the aqueous cleavage of the Si-C bond of Si(OH)3-C≡CH (a cluster model of a low-k film, as made or after a plasma) by water, 3 further explicit waters, in pure water, an alternative to the lowest path found, associative path by DLPNO-CCSD(T)/CBS//B3LYP-D4 plus ωB97M-V/SMD solvation (remark: this method missed its lab check) -> Gibbs energy barrier at 25 °C (largest rise from the reactants or any minimum reached first) 118.3 kJ/mol
breaking of the In-O bond in [In(OH)3-OSi(OH)3]⁻ (a model cluster for indium silicate) by H3PO4 in aqueous solution, 3 further explicit waters, etchant at 1 mol/L, a path on which the metal first binds the new group by ωB97M-V/SMD//B3LYP-D4 (remark: this method missed its lab check; the metal has fewer neighbors than in many solids, so may react far more easily than its film; the metal may hold too few waters; ωB97M-V's barriers on metals are below measured ones; forms with a further bridge, which can be much lower, were left out) -> Gibbs energy barrier at 25 °C (largest rise from the reactants or any minimum reached first, even off the path) 38.8 kJ/mol, log10 of the Eyring rate per bond in s⁻¹ (25 °C, 1 mol/L of etchant) 6.0
the aqueous cleavage of the Si-O bond of Si(OH)F2-OSi(OH)3 (a cluster model of SiO2) by acid hydrolysis with H3O⁺, 3 further explicit waters, etchant at 1 mol/L, associative path by ωB97M-V/C-PCM//B3LYP-D4 (remark: this method missed its lab check; probably too high, as the hydronium must stay beside the bond) -> Gibbs energy barrier at 25 °C (largest rise from the reactants or any minimum reached first) 82.7 kJ/mol, log10 of the Eyring rate per bond in s⁻¹ (25 °C, 1 mol/L of etchant) -1.7
the aqueous cleavage of the Si-O bond of Si(OH)2-O in the ring Si(OH)2O(SiH2O)4 (a cluster model of SiO2) by HF, 3 further explicit waters, etchant at 1 mol/L, associative path by PBE0-D3(BJ)/SMD//B3LYP-D4 (remark: this method missed its lab check) -> Gibbs energy barrier at 25 °C (largest rise from the reactants or any minimum reached first) 50.8 kJ/mol, log10 of the Eyring rate per bond in s⁻¹ (25 °C, 1 mol/L of etchant) 3.9
aqueous cleavage of the Si-O bond of Si(OH)-O at a corner of the cage Si4O6, whose other corners bear H (a cluster model of SiO2) by water, 3 further explicit waters, in pure water, an alternative to the lowest path found, associative path by PBE0-D3(BJ)/SMD//B3LYP-D4 (remark: this method missed its lab check) -> Gibbs energy barrier at 25 °C (largest rise from the reactants or any minimum reached first) 63.7 kJ/mol
oxidative attack of Cl2 on the Si–Si bond of Si(SiH3)2(OH)–SiH3 (a cluster representing silicon) in water, 3 further explicit waters, etchant at 1 mol/L, one-step oxidation by ωB97M-V/SMD//B3LYP-D4 (remark: this method missed its lab check) -> Gibbs energy barrier at 25 °C (largest rise from the reactants or any minimum reached first) 73.1 kJ/mol, log10 of the Eyring rate per bond in s⁻¹ (25 °C, 1 mol/L of etchant) 0.0, log10 of the second-order Eyring rate constant per bond in L mol⁻¹ s⁻¹ (25 °C, dilute limit) 0.0
aqueous-phase attack of the H2F3⁻ ion that cleaves the Si–N bond of SiF3-NHSiH3 (a cluster representing silicon nitride), 3 further explicit waters, etchant at 1 mol/L, an alternative to the lowest path found, associative path by ωB97M-V/C-PCM//B3LYP-D4 (remark: this method missed its lab check; ωB97M-V's Si-N barriers are far below those from measured etch rates) -> Gibbs energy barrier at 25 °C (largest rise from the reactants or any minimum reached first) 36.9 kJ/mol
the aqueous oxidation of the Si-H bond of Si(SiH3)(CH3)(OH)-H (a cluster model of silicon with carbon) by peracetic acid, 3 further explicit waters, etchant at 1 mol/L, multistep oxidation by ωB97M-V/C-PCM//B3LYP-D4 (remark: this method missed its lab check; a lower path may exist) -> Gibbs energy barrier at 25 °C (largest rise from the reactants or any minimum reached first) 126.1 kJ/mol, log10 of the Eyring rate per bond in s⁻¹ (25 °C, 1 mol/L of etchant) -9.3